Calculations on V$_2$AuAl in I4/mmm with GGA-PBEsol (remark: without LO-TO splitting) yield a top zone-centre optical mode of 338 1/cm. Calculations on Ga$_2$PSb in P3m1 with r2SCAN meta-GGA yield a V/N of 24.4 Å³/atom. Calculations on GeTiO3 in P4mm (at 16 GPa) with GGA-PBEsol (remark: doubtful) yield a CBM effective mass of 0.87 mₑ. Calculations on MgCdC$_2$N$_4$ in R$\bar{3}$m with GGA-PBEsol yield a compression modulus of 99 GPa. Calculations on MgPbSSe in P-6m2 (-0.8% biaxial strain in the (0001) plane) with PET-MAD-S 1.6+D3(BJ) (machine-learned potential) yield a strain energy of 1.079 meV atom⁻¹ and an average in-plane stress (tensile positive) of -0.939 GPa. Calculations on Al$_2$SSe$_2$ in I4$_1$md with rSCAN yield a direction-averaged hole mass m$_h$ (harmonic mean) of 0.554 mₑ. Calculations on HfTi$_3$Si$_2$Ge$_2$ in Pm with PET-MAD-S 1.6 (machine-learned potential) yield a V/N of 16.0 Å³/atom. With HSE06 hybrid DFT, we obtain for BaFe$_2$As$_4$O$_{14}$ in C2/c (remark: not the ground state) a calculated E$_g$ of 3.84 eV.